Computed values

crystal & system & method & shortest Ru-Ru bond distance [Å] & longest Ru–Ru bond [Å] & surface–adsorbate Ru–O bond length [Å] \\
\hline
Ru(0001) with one hcp-bound O atom per four top-layer Ru atoms (2×2 periodicity) & surface Ru atom (bonded to 9 Ru, and to O of the adsorbate; 1.2 Å below the adsorbate-free surface's top heavy atom) beside intact adsorbed iPrOH, coverage = 0.99/nm2 & r2SCAN+rVV10 & 2.57 & 2.72 & 2.19 \\